trilithium phosphide (space group Pm-3n) / vdW-DF2 / calculated band gap 1.32 eV
orthorhombic tridymite (silicon(IV) oxide) (space group C222_1), +1.6% uniaxial deformation along [100], cell otherwise fixed / HSE06 hybrid DFT / calculated band gap 7.35 eV; vs lab value: unstrained SiO2 (amorphous, fused silica): band gap = 9.0 eV (298 K)
CuAu-ordered GaAlN2 (space group P-4m2) / HSE06 hybrid DFT / calculated band gap 4.18 eV
macedonite (lead(II) titanate) / PBE0-1/3 / calculated band gap 4.35 eV
K2CdTiO4 (space group I-4) / HSE06 hybrid DFT / calculated band gap 4.53 eV
Sn2SeS (space group Pm) / r2SCAN+rVV10 / calculated band gap 0.42 eV
KCaI2Br (space group P1), (001) plane strained biaxially by +2% / DFT-LDA / calculated band gap 3.71 eV
CaMgBi (space group I4/mmm) / HSE06 hybrid DFT / calculated band gap 0.00 eV
BiTe3 (space group P4/mmm) / N12-SX / calculated band gap 0.00 eV
CaLa2Mg (space group P4/mmm), on the lattice of CaLa2Zn / HSE06 hybrid DFT / calculated band gap 0.00 eV
AgIn2AsS2 (space group I-4m2), at 2 GPa / HSE06 hybrid DFT / calculated band gap 0.87 eV
CuCdZn5Se7 (space group R3m) / HSE06 hybrid DFT / calculated band gap 0.00 eV
Ag2Ga2S3Te (space group P3m1), on the lattice of In2Ga2S3Te / rVV10 / calculated band gap 0.00 eV
Ba2SrB2O6 (space group C2/m) / AM05 / calculated band gap 3.73 eV
Al5N3PAs (space group Imm2) / DFT (PBEsol) / calculated band gap 0.00 eV
As2OSeS (space group P1), (010) plane strained biaxially by -1.6% / TASK / calculated band gap 1.37 eV